Simulation summary

| Formula | Symmetry | Functional | Formation energy per atom [eV per atom] | measured |
|---|---|---|---|---|
| dicalcium plumbide | Pnma | r2SCAN+rVV10 | -0.71 | formation enthalpy = -215.48 kJ/mol (298 K) |
| CaSn3S4 | R-3m | r2SCAN | -0.89 | - |
| Ti2WRe | Fm-3m | PBEsol | -0.14 | - |
| As2GeSn | R3m | r2SCAN+rVV10 | -0.01 | - |
| B4Be2C5 | I-4m2 | r2SCAN | 0.39 | - |
| NPS | P212121 | r2SCAN+D4 | -0.24 | - |
| thallium magnesium fluoride Tl2MgF4 | I4/mmm | rev-vdW-DF2 | -2.62 | - |
| Hf2N2O19Sc4Si6 | C2/m | r2SCAN | -3.18 | - |
| LaTa3O9 | Pnma | r2SCAN | -3.31 | - |
| scandium iridium silicide ScIrSi | Pnma | r2SCAN | -1.23 | - |
| Ca-Au compound CaAu5 | F-43m | r2SCAN | -0.44 | - |
| Ag2Sn | P-3m1 | r2SCAN+rVV10 | 0.12 | - |
| Ag3Ru4Te8SBr | P21 | r2SCAN+rVV10 | -0.33 | - |
| magnesium aluminum titanium nitride Mg2AlTi9N12 | R3m | r2SCAN | -1.78 | - |
| calcium tin telluride Ca3SnTe4 | P4/mmm | r2SCAN+rVV10 | -1.50 | - |
| Cu3Na3S2Se | Cmcm | r2SCAN+rVV10 | -0.76 | - |
| lithium beryllium aluminum selenide LiBe2AlSe4 | I-4 | r2SCAN | -1.06 | - |
| ruthenium cadmium antimonide RuCd2Sb | P42/mnm | r2SCAN | 0.01 | - |
| F2NaO2P | C2/c | r2SCAN+rVV10 | -2.66 | - |
| scandium zirconium nitride ScZr3N4 | Pm-3m | r2SCAN | -2.03 | - |
| scandium aluminum nitride ScAlN2 | Pna21 | HSEsol | -1.71 | - |
| ruthenium platinum phosphide RuPt2P6 | P-31m | r2SCAN | -0.44 | - |
| Re4PS8Br2 | P-1 | vdW-DF-cx | -0.55 | - |
| titanium aluminum germanide TiAlGe | Cmcm | r2SCAN | -0.45 | - |
| Ca2Zr3O8 | C2/m | r2SCAN0 | -3.63 | - |
| Ag2BeGeTe4 | I-4 | HSE06+D3 | -0.16 | - |
| indium orthovanadate-III | - | r2SCAN+rVV10 | -2.31 | - |
| aluminium monosulfide | P2/m | r2SCAN | -0.99 | - |
| Y3O4I | P4/mmm | r2SCAN | -3.42 | - |
| Ba2PdO2F2 | I4/mmm | r2SCAN | -2.77 | - |
| magnesium zirconium oxide Mg4Zr13O30 | P1 | r2SCAN | -3.57 | - |
| AsHSi | R3m | r2SCAN+rVV10 | -0.03 | - |